Simulation summary

amorphous SiO2 bearing 4.1 Si-CH3 per nm², with adsorbed ZrCl4, coverage 0.69 per nm², intact by r2SCAN+rVV10 (remark: not checked against measurements; one small patch, and a learned potential made the glass; at best metastable, as a reacted form is lower in r2SCAN+rVV10) -> adsorption energy (negative if bound) -0.94 eV
acetylacetone (enol) adsorbed on bare Si(100), with buckled dimers (p(2×2)), coverage 0.85 per nm², intact by r2SCAN+rVV10 (remark: this method missed its lab check; at best metastable, as a reacted form is lower in r2SCAN+rVV10) -> adsorption energy (negative if bound) -2.52 eV
adsorbed N2H4 on a fluorinated monoclinic HfO2 (-111) surface carrying 18.3 F atoms per nm², coverage 0.76 per nm², intact by HSE06-D3//r2SCAN+rVV10 (remark: not checked against measurements; the surface is metastable, as it has a lower form; a bond of the surface opens) -> adsorption energy (negative if bound) -1.63 eV
Ta(NtBu)(NEt2)3 adsorbed on fluorinated α-Al2O3(0001), with 15.3 bridging F per nm², coverage 0.73 per nm², intact by ωB97M-V//r2SCAN+rVV10 (remark: not checked against measurements) -> adsorption energy (negative if bound) -0.96 eV
EtSH adsorbed on Mo(110), with half a layer of O in threefold hollows (2×1), coverage 0.89 per nm², intact by vdW-DF2 (remark: not checked against measurements; at best metastable, as a reacted form is lower in r2SCAN+rVV10) -> adsorption energy (negative if bound) -0.79 eV